{"compound": "Na3LaP2", "space_group": "P-3m1", "method": "HSE06", "calculated minimum vertical gap between the valence and conduction bands [eV]": 2.18, "calculated fundamental gap including spin–orbit effects [eV]": 1.61}
{"compound": "C11H8N4O7", "space_group": "P-1", "method": "HSE06", "calculated minimum vertical gap between the valence and conduction bands [eV]": 2.81, "calculated fundamental gap including spin–orbit effects [eV]": 2.75}
{"compound": "Sr3Al2Sb4", "space_group": "C2/c", "method": "r²SCAN+rVV10", "calculated minimum vertical gap between the valence and conduction bands [eV]": 0.99, "calculated fundamental gap including spin–orbit effects [eV]": 0.81}
{"compound": "TlLaSiSe4", "space_group": "P21", "method": "HSE06", "calculated minimum vertical gap between the valence and conduction bands [eV]": 2.82, "calculated fundamental gap including spin–orbit effects [eV]": 2.60, "calculated direct gap E_g,dir with spin-orbit coupling included [eV]": 2.71}
{"compound": "K2Na2US4", "space_group": "C2/m", "method": "HSE06", "calculated minimum vertical gap between the valence and conduction bands [eV]": 2.93}
{"compound": "CsCu3TiSe4", "space_group": "P21/m", "method": "HSE06", "calculated minimum vertical gap between the valence and conduction bands [eV]": 2.44, "calculated fundamental gap including spin–orbit effects [eV]": 2.12}
{"compound": "MnSb2F8", "space_group": "C2/m", "method": "r²SCAN+U+rVV10", "calculated minimum vertical gap between the valence and conduction bands [eV]": 4.25, "calculated fundamental gap including spin–orbit effects [eV]": 4.14}
{"compound": "BaScReO6", "space_group": "P312", "method": "HSE06", "calculated minimum vertical gap between the valence and conduction bands [eV]": 3.61, "calculated fundamental gap including spin–orbit effects [eV]": 3.54, "calculated direct gap E_g,dir with spin-orbit coupling included [eV]": 3.54}
{"compound": "LiTl2USe4", "space_group": "P2/m", "method": "HSE06", "calculated minimum vertical gap between the valence and conduction bands [eV]": 1.51}
{"compound": "Rb3Li2GaMo4O16", "space_group": "I-42d", "method": "HSE06", "calculated minimum vertical gap between the valence and conduction bands [eV]": 5.64, "calculated fundamental gap including spin–orbit effects [eV]": 5.63}
{"compound": "Hg(AsF6)Br", "space_group": "P1", "method": "HSE06", "calculated minimum vertical gap between the valence and conduction bands [eV]": 3.34, "calculated fundamental gap including spin–orbit effects [eV]": 3.05, "calculated direct gap E_g,dir with spin-orbit coupling included [eV]": 3.26}
{"compound": "SrAgSBr", "space_group": "R-3m", "method": "r²SCAN+rVV10", "calculated minimum vertical gap between the valence and conduction bands [eV]": 2.07}
{"compound": "Cs2Ga2Sb2O7", "space_group": "P-3m1", "method": "r2SCAN", "calculated minimum vertical gap between the valence and conduction bands [eV]": 3.97, "calculated fundamental gap including spin–orbit effects [eV]": 3.92}
{"compound": "Bi2MnS4", "space_group": "C2/m", "method": "HSE06", "calculated minimum vertical gap between the valence and conduction bands [eV]": 2.16, "calculated fundamental gap including spin–orbit effects [eV]": 1.39}
{"compound": "Ag2In2GeS6", "space_group": "Cc", "lab value": "band gap 1.96 eV (monoclinic), optical gap 1.96 eV (single crystal, 300 K)", "method": "HSE06", "calculated minimum vertical gap between the valence and conduction bands [eV]": 2.07, "calculated fundamental gap including spin–orbit effects [eV]": 2.06}
{"compound": "FrHS3", "space_group": "P21", "method": "HSE06", "calculated minimum vertical gap between the valence and conduction bands [eV]": 3.01, "calculated fundamental gap including spin–orbit effects [eV]": 2.80, "calculated direct gap E_g,dir with spin-orbit coupling included [eV]": 3.00}
{"compound": "Pb3TiO6", "space_group": "Cmc21", "method": "HSE06", "calculated minimum vertical gap between the valence and conduction bands [eV]": 2.15, "calculated fundamental gap including spin–orbit effects [eV]": 1.93, "calculated direct gap E_g,dir with spin-orbit coupling included [eV]": 2.11}
{"compound": "NH4BF4", "space_group": "Pnma", "method": "r²SCAN+rVV10", "calculated minimum vertical gap between the valence and conduction bands [eV]": 8.69}
{"compound": "ordered SrSe0.5S0.5", "space_group": "R3m", "method": "HSE06", "calculated minimum vertical gap between the valence and conduction bands [eV]": 3.73, "calculated fundamental gap including spin–orbit effects [eV]": 3.16, "calculated direct gap E_g,dir with spin-orbit coupling included [eV]": 3.68}
{"compound": "La3Y5O12", "space_group": "P1", "method": "HSE06", "calculated minimum vertical gap between the valence and conduction bands [eV]": 5.15, "calculated fundamental gap including spin–orbit effects [eV]": 5.02}
{"compound": "C16H20Mo6N6NiO22", "space_group": "P-1", "method": "r²SCAN+rVV10", "calculated minimum vertical gap between the valence and conduction bands [eV]": 2.28}
{"compound": "C6H13Cl2CoN5O4", "space_group": "P-1", "method": "HSE06", "calculated minimum vertical gap between the valence and conduction bands [eV]": 3.04}
{"compound": "Rb2NaAlAs2", "space_group": "Ibam", "method": "HSE06", "calculated minimum vertical gap between the valence and conduction bands [eV]": 2.06, "calculated fundamental gap including spin–orbit effects [eV]": 1.83}
{"compound": "otavite (CdCO3)", "space_group": "R-3c", "method": "HSE06", "calculated minimum vertical gap between the valence and conduction bands [eV]": 5.63, "calculated fundamental gap including spin–orbit effects [eV]": 4.74}